First-principles data

formula  space group  system  method  remark  substitutional energy [eV]
calcium orthostannate (Ca2SnO4)  Pbam  Au dopant on a Sn site (Au_Sn), 1 out of 4  WC  doubtful: it includes the strain energy of another functional's geometry  5.42
MgZnSSe  Cm  Li dopant on a Zn site (Li_Zn) (site 1 of 3), 1 out of 9  r2SCAN  -  0.57
TiNiAl2  P3m1  Pt dopant on a Ni site (Pt_Ni), 1 out of 9  r2SCAN  -  -1.23
KClF2  R-3m  Br dopant on a Cl site (Br_Cl), 1 out of 8  r2SCAN  -  -0.44
ScNi2Ge3  Fmmm  Co dopant on a Ni site (Co_Ni) (5-fold site), 1 out of 8  PET-OMat-S (machine-learned potential)  -  0.25
hexagonal perovskite barium nickelate  -  Na dopant on a Ba site (Na_Ba), 1 out of 6  SOGGA  -  4.67
TiBi4  C2/c  Sc substituting for Ti, 1 in 6  r2SCAN  doubtful: it includes the strain energy of another functional's geometry  -0.12
CrSnO2  P6_3/mmc  Bi dopant on a Sn site (Bi_Sn), 1 out of 8  PBEsol  -  0.72
MgPb4S2Se3  Cm  In dopant on a Pb site (In_Pb) (site 4 of 4), 1 out of 12  PET-OMAD-S (machine-learned potential)  -  0.27
silver ditungstate (Ag2W2O7)  P-1  vanadium dopant on a W site (5-fold site), 1 out of 8  r2SCAN  doubtful  0.76
Sn4Ge2STe5  P3m1  Cl dopant on a Te site (Cl_Te) (site 5 of 5), 1 out of 20  PBEsol  -  -0.20
Sr3Al2O6  I4/mmm  P substituting for O (next to 2 Al), 1 in 24  HSE06  -  7.68